DFT results

formula	space group	system	functional	remark	defect formation energy [eV]
monoclinic ordered Hf<sub>0.5</sub>Zr<sub>0.5</sub>SeTe	Pm, no. 6	neutral Te vacancy (VTe) (site 1 of 4), 24-atom cell, from the pure elements	MACE-MPA-0 (machine-learned potential)	doubtful: it includes the strain energy of another functional's geometry	2.34
cubic OSc<sub>3</sub>Zn	Pm-3m, no. 221	neutral antisite Sc on the Zn sublattice (ScZn), 40-atom cell, from the pure elements	LDA	doubtful: it includes the strain energy of another functional's geometry	2.06
monoclinic Cd<sub>2</sub>SSe<sub>2</sub>Zn	Pm, no. 6	neutral Zn interstitial (Zn<sub>i</sub>), 48-atom cell, from the pure elements	BEEF-vdW	doubtful: it includes the strain energy of another functional's geometry	2.19
tetragonal Ag<sub>2</sub>Au<sub>3</sub>	I4/mmm, no. 139	neutral Au vacancy (VAu) (next to 4 Ag and 8 Au), 25-atom cell, Ag-rich	PET-OMat-S (machine-learned potential)	-	0.50
trigonal Al<sub>6</sub>RhZn<sub>2</sub>	P31m, no. 157	neutral Al vacancy (VAl) (13-fold site), 27-atom cell, from the pure elements	OFR2	doubtful: it includes the strain energy of another functional's geometry	0.45
tetragonal ordered In<sub>0.25</sub>Ga<sub>0.25</sub>Al<sub>0.5</sub>N	I-4, no. 82	neutral antisite In on the Ga sublattice (InGa), 32-atom cell, from the pure elements	r²SCAN	-	1.31
trigonal ordered HfS<sub>0.6</sub>SeTe<sub>0.4</sub>	P3m1, no. 156	neutral antisite S on the Se sublattice (SSe) (site 5 of 5), 45-atom cell, from the pure elements	HSE06+D3(BJ)	doubtful: it includes the strain energy of another functional's geometry	-0.44
orthorhombic ordered In<sub>0.25</sub>Ga<sub>0.5</sub>Al<sub>0.25</sub>Sb	Amm2, no. 38	neutral antisite Al on the Ga sublattice (AlGa), 32-atom cell, from the pure elements	SevenNet-0+D3(BJ) (machine-learned potential)	-	-0.03